Simulation summary

Within PBEsol, Si: silicon with 3 O and 1 H added, in charge state +1, structure d46019 is found to have a net change in energy since the start of -0.90 eV.